First-principles data

When an In atom (bonded to 5 O at 2.10 to 2.24 Å) in In-Zn-O in the amorphous phase (In:Zn at. ratio 1:2) (quenched, defect-free, sample ID 6) is calculated with r2SCAN meta-GGA (remark: such values missed their lab check, which had only other elements; a learned potential made the glass), the ¹¹⁵In NMR quadrupolar coupling parameter C_Q is 156 MHz and the electric field gradient asymmetry parameter is 0.51.
When an O atom (in CO; bonded to C) of reacted CO (turned into C2H3O (with CH3 from the slab, on O)) on α-cristobalite SiO2(101) with a surface OCH3 density of 4.9 nm⁻² (θ = 0.61 nm⁻²) is calculated with PBEsol ΔSCF on r2SCAN+rVV10 geometries (remark: not checked against measurements; other products may be lower), the O 1s core-level shift (CLS) from the line of O bound to C in gas-phase CO is -6.13 eV.
When the band of the antisymmetric N-H stretch of weakly hydrogen-bonded NH2 bonded to Hf and Si (the lower in wavenumber of 2 such; one mode per cell) at the reacting site after the step N-H* + N-HfCl3* → (N)2HfCl2* + HCl (earlier: HfCl4 binds at N-H and loses Cl as HCl) on β-Si3N4(0001) with 6.0 NH2 and 6.0 NH per nm² (1.5 nm² cell) is calculated with rev-vdW-DF2 (remark: not checked against measurements; the product may have lower forms), the infrared intensity I⊥ (per cell, field perpendicular to the surface plane) is 6.3 km/mol.
When Ta-doped Σ9 (114)[1-10] symmetric tilt grain boundary of fcc Rh (one impurity atom per 1.23 nm²) is calculated with RPBE (remark: only its sign in r2SCAN was checked against measurements; the fracture surfaces are metastable), the ΔW_sep per solute atom (Rice-Wang), solute at the most stable site of either fracture surface, negative for embrittlement is -0.20 eV.
We ran r2SCAN meta-GGA on an O atom (bonded to 2 Ga and 2 Zn; 2.87 Å from the defect) at an O vacancy (charge +2; the missing O was bonded to 1 Ga and 2 Zn; nearest metals Ga at 2.2 Å, Zn at 2.4 Å, Zn at 2.6 Å, Ga at 3.2 Å and Ga at 3.5 Å) in amorphous indium gallium zinc oxide with an atomic ratio of In:Ga:Zn = 1:4:1 (remark: such values missed their lab check; a learned potential made the glass; includes a lasting rearrangement of the glass) and found that its nuclear quadrupole coupling constant C_Q of ¹⁷O is 3.45 MHz and its electric field gradient asymmetry parameter is 0.65.
We ran r2SCAN+rVV10 on polar orthorhombic ZrO2 (space group Pca2_1) with 6.25% of the cations replaced by La and 6.25% by Ta ((001) film with εxx = εyy = +2% in the film plane, one Zr28La2Ta2O64 SQS supercell, all polar units switched together via the tetragonal phase) (remark: not checked against measurements; the tetragonal structure is distorted) and found that its energy offset of the reversed-polarization state from the starting state, without dopant migration is -6.9 meV per formula unit and its switched charge density along c divided by two (Ps) is 42.0 μC cm⁻².
When Rh incorporated on the Ru sublattice (Rh_Ru) in intermetallic RuTi in Pm-3m, no. 221 (rich limits from the elemental reference phases or the onset of spontaneous vacancy formation, neglecting secondary compound phases) is calculated with r2SCAN meta-GGA (remark: not checked against measurements), the defect formation energy of dissolved Rh, Ru-rich chemical potentials, bulk Rh reference is -0.02 eV and the defect formation energy of dissolved Rh, Ti-rich chemical potentials, bulk Rh reference is -1.71 eV.
We ran RPBE on r2SCAN geometries on Li incorporated on the vanadium sublattice (Li_V) in vanadium nitride (VN) in P-6m2, no. 187 (rich limits from the elemental reference phases or the onset of spontaneous vacancy formation, neglecting secondary compound phases) (remark: not checked against measurements) and found that its defect formation energy of dissolved Li, V-rich chemical potentials, bulk Li reference is 2.66 eV and its defect formation energy of dissolved Li, N-rich chemical potentials, bulk Li reference is 0.71 eV.